Simulation summary

* WSeS, As dopant on a Se site in a sheet, 14.3% As: DFT (PBEsol) height difference Δz between the highest and lowest atoms 3.339 Å, mean dopant-site bond length (CN = 3) 2.555 Å, relative change in area per atom 0.236 %
* Hf3SnSe2S6, neutral Se-on-S antisite (next to 2 Hf and 1 Sn) in a sheet, 36-atom cell: r2SCAN meta-GGA height difference Δz between the highest and lowest atoms 3.284 Å, average outward displacement of the defect's nearest neighbors 0.014 Å, greatest distance moved by any host atom 0.094 Å
* GeSb2Te4, neutral Te monovacancy (next to 6 Sb) in a sheet, 28-atom cell: DFT (PBEsol) height difference Δz between the highest and lowest atoms 10.88 Å, average outward displacement of the defect's nearest neighbors -0.163 Å, greatest distance moved by any host atom 0.383 Å
* In3Ga3S2Se4, Cl dopant on a S site (next to 2 Ga and 1 In) in a sheet, 25% Cl: DFT (PBEsol) height difference Δz between the highest and lowest atoms 5.211 Å, mean dopant-site bond length (CN = 3) 2.628 Å, relative change in area per atom 2.296 %